Computed values

EtCOOH adsorbed on Ru(0001), with a quarter layer of O in hcp hollows (2×2), coverage 0.99 per nm², intact / r2SCAN+rVV10 / min. d(O–Ru), adsorbate O to surface Ru 2.12 Å / r_min(H···O), hydrogen bond O–H···O with adsorbate as H donor 1.62 Å / largest C-O bond length change, adsorbed minus free molecule -0.050 Å / largest O-H bond length change, adsorbed minus free molecule 0.035 Å